{"formula": "Zr3HfC", "sg": "Pm-3m, cubic", "case": "on the lattice of HfZr3O", "xc": "BEEF-vdW", "electronic density of states near the Fermi level (within about 0.2 eV) [states/eV per atom]": 1.103}
{"formula": "Y3GeS2", "sg": "P-3m1, trigonal", "xc": "r²SCAN", "ΔEf [eV/atom]": -1.91}
{"formula": "As4Se3", "sg": "R-3m, rhombohedral", "xc": "rVV10", "polycrystalline shear modulus in the Voigt-Reuss-Hill approximation [GPa]": 25.04, "VRH Young's modulus [GPa]": 63.04, "C11 [GPa]": 103.9, "C12 [GPa]": 33.50, "C13 [GPa]": 27.91, "C33 [GPa]": 43.78}
{"formula": "VTa3Hf2C4", "sg": "C2, monoclinic", "xc": "WC", "calculated energy gap [eV]": 0.00}
{"formula": "ZnMg2O3", "sg": "Cc, monoclinic", "case": "-2.4% biaxial strain in the (001) plane", "xc": "r2SCAN+D4", "calculated direct band gap [eV]": 3.148}
{"formula": "Ag8Cu", "sg": "I4/mmm, tetragonal", "xc": "MACE-MPA-0 (machine-learned potential)", "C44 [GPa]": 42.96, "Poisson's ratio (Voigt–Reuss–Hill average)": 0.358, "aggregate compressional wave velocity VP [km s⁻¹]": 3.517, "transverse acoustic velocity vT in polycrystalline form [km s⁻¹]": 1.653, "Debye temperature from elastic constants [K]": 213.7}
{"formula": "GaPdMg", "sg": "I4mm, tetragonal", "xc": "HSEsol", "calculated energy gap [eV]": 0.00}
{"formula": "Co3Si", "sg": "Fm-3m, cubic", "xc": "PBEsol+DMFT", "largest persistent d-electron local moment in the paramagnet [μ_B]": 1.650, "highest instantaneous on-site magnetic moment of the d electrons [μ_B]": 1.870, "mass enhancement factor": 4.487}